{"formula": "ordered InTe0.25Se0.5S0.25", "sg": "P3m1, no. 156", "xc": "PBE+D3(BJ)", "remark": "doubtful: the gap is so narrow that the bands may be inverted", "hole eff. mass (directional harmonic avg.) [m₀]": 0.175}
{"formula": "ZrSi5C6", "sg": "P3m1, no. 156", "xc": "GFN1-xTB (tight binding)", "me* [m₀]": 2.33}
{"formula": "ordered Zr0.5Ti0.5Pb", "sg": "Pmma, no. 51", "xc": "LDA", "atomic volume [A^3/atom]": 21.4}
{"formula": "ordered GaSe0.5S0.5", "sg": "P63mc, no. 186", "case": "under uniaxial strain of +2% in the [1-100] direction", "xc": "mBJ", "hole eff. mass (directional harmonic avg.) [m₀]": 0.468}